Calculations on the Sr-Mg-Au-Ga compound Sr3Mg2Au4Ga2 in P-3m1 with r²SCAN yield a D(E) averaged from about 0.4 eV below to about 0.4 eV above EF of 0.505 states/eV per atom.
Calculations on Ca substituting for Sr (16-fold site) in Sr3Ag9Zn2 in Immm (16.7% Ca) with v2-sregTM yield a D(E) averaged from about 0.4 eV below to about 0.4 eV above EF of 0.389 states/eV per atom.
With SCAN, we obtain for Se substituting for Br in ordered Hf0.5Ti0.5Br3 in P-31m (16.7% Se doping) a D(E) averaged from about 0.4 eV below to about 0.4 eV above EF of 0.078 states/eV per atom, a spin polarization near the Fermi level of 40.22 %, a total spin moment per cell of 1 Bohr magnetons and a maximum site-projected spin moment of 0.790 Bohr magnetons.
Calculations on Sc2PdPt8Bi in Cm (close pair) with BEEF-vdW yield a D(E) averaged from about 0.4 eV below to about 0.4 eV above EF of 0.522 states/eV per atom.
Calculations on a neutral Sc vacancy defect (next to 4 Ag, 1 Al, 3 In and 6 Sc) in ordered Sc2AgIn0.5Al0.5 in R-3m (32-atom simulation cell) with HSE yield a D(E) averaged from about 0.4 eV below to about 0.4 eV above EF of 0.501 states/eV per atom.
Calculations on Hg substituting for Zn in Ti-Zn-Ga compound Ti5ZnGa2 in C2/m (1 of 4 replaced) with SOGGA yield a D(E) averaged from about 0.4 eV below to about 0.4 eV above EF of 1.007 states/eV per atom.
Calculations on ordered Hf0.5Ti0.5Se1.5Te0.5 in P3m1 with HSE12 (remark: doubtful) yield a D(E) averaged from about 0.4 eV below to about 0.4 eV above EF of 0.194 states/eV per atom.
With r2SCAN+SOC, we obtain for W substituting for Ti in ScTi2Al4 in I4/mmm (1 in 8) a D(E) averaged from about 0.4 eV below to about 0.4 eV above EF of 0.723 states/eV per atom.
Calculations on As substituting for Se (site 1 of 3) in Se5Sn5Te in P-1 (1 of 15 replaced) with GGA-PBEsol (remark: doubtful: this method may have relaxed the cell to another structure than the given one) yield a D(E) averaged from about 0.4 eV below to about 0.4 eV above EF of 0.420 states/eV per atom.
With optB88-vdW, we obtain for a neutral Al-on-Au antisite (12-fold site) in Au-Ag-Al compound Au4Ag3Al in P4/mmm (32-atom simulation cell) a D(E) averaged from about 0.4 eV below to about 0.4 eV above EF of 0.273 states/eV per atom.
Calculations on SrPtIn in P213 with r2SCAN+SOC yield a D(E) averaged from about 0.4 eV below to about 0.4 eV above EF of 0.473 states/eV per atom.
With PBEsol+SOC, we obtain for iridium palladium nickel silicide (IrPdNi2Si2) in P4mm a D(E) averaged from about 0.4 eV below to about 0.4 eV above EF of 0.400 states/eV per atom.
With r2SCAN+rVV10, we obtain for Be substituting for Fe (site 1 of 2) in iron oxide (Fe3O4) in Amm2 (1 of 18 replaced) a D(E) averaged from about 0.4 eV below to about 0.4 eV above EF of 0.221 states/eV per atom, a spin polarization near the Fermi level of 0.98 %, a total spin moment per cell of 4.021 Bohr magnetons and a maximum site-projected spin moment of 3.920 Bohr magnetons.
With HSEsol, we obtain for the Hf-Nb-Mn-Ru compound HfNb5Mn4Ru2 in Imm2 (intermediate defect pair) a D(E) averaged from about 0.4 eV below to about 0.4 eV above EF of 0.274 states/eV per atom.
With AM05, we obtain for a neutral W vacancy defect (site 1 of 2) in titanium niobium tungsten nitride (TiNbW4N6) in Pmm2 (48-atom simulation cell) a D(E) averaged from about 0.4 eV below to about 0.4 eV above EF of 0.312 states/eV per atom.
With r²SCAN, we obtain for a neutral Pt-on-Mo antisite in MoPt7 in I4/mmm (40-atom cell) a D(E) averaged from about 0.4 eV below to about 0.4 eV above EF of 1.055 states/eV per atom.